First-principles data

Crystal & System & Functional & Remark & Thermodynamic charge-state transition energy (+4/+3) from the valence band top of GaN [eV] & Thermodynamic charge-state transition energy (+4/+2) from the valence band top of GaN [eV] & Thermodynamic charge-state transition energy (+3/+2) from the valence band top of GaN [eV] \\
\hline
an N vacancy with added H near the interface of Al2O3 on GaN(0001) & 4.1 Å into the GaN from interface 1, the Ga face, (0001), of GaN against Al2O3 & TASK & one site in one model; one charge is only metastable; the passivant doesn't stay bonded at the defect; its depth differs with its charge; the same calculation in HSE06 missed its lab check & -0.15 & -0.95 & -1.74 \\